First-principles data

Calculations on an O atom (bonded to 2 In and 1 Ga; 3.01 Å from the defect) at an O vacancy holding one H (charge -1; as H on metal; the missing O was bonded to 2 In, 1 Ga and 1 Zn; nearest metals Zn at 1.6 Å, In at 2.0 Å, In at 2.7 Å, Ga at 3.3 Å and Zn at 3.4 Å) in a-InGaZnO<sub>4</sub> at a low density of 5.53 g/cm³ with DFT-r2SCAN (remark: not checked against measurements; a learned potential made the glass; metals trap two of the electrons, and in HSE06 such forms are almost never as stable as charge +1; includes a lasting rearrangement of the glass; without the cell's charged background, about 0.2 eV higher per unit of positive charge; with the core hole its sign may differ) yield an initial-state O 1s binding-energy shift (relative to its element's mean in the defect-free film) of 0.02 eV and an initial-state O 1s binding-energy shift (relative to the same atom without the defect) of 0.13 eV.